* GeSSe, arsenic-on-selenium substitution in a sheet, 8.33% As-doped: optB88-vdW (remark: doubtful) calculated largest gap near EF 0.244 eV
* ordered Mg0.5Zn0.5SnAs2 (I-4), gallium-on-magnesium substitution, site fraction 1/5: MS0 calculated largest gap near EF 0.338 eV, calculated HOMO-LUMO energy gap ΔEHL 0.000 eV
* Ta2O5 (Cmmm), rhodium-on-tantalum substitution, site fraction 1/12: HSE06 hybrid DFT calculated largest gap near EF 1.929 eV, calculated HOMO-LUMO energy gap ΔEHL 1.929 eV, cell spin magnetic moment 2 μB, largest single-site spin moment (m_max) 0.750 μB; vs observed: undoped Ta2O5 (phase not stated): band gap 4.0 eV (approximate)
* ordered Sc0.75Ga0.25N (C2/m), neutral missing nitrogen atom (next to 1 Ga and 5 Sc), 32 atoms/cell: HSE06 hybrid DFT calculated largest gap near EF 1.157 eV, calculated HOMO-LUMO energy gap ΔEHL 0.000 eV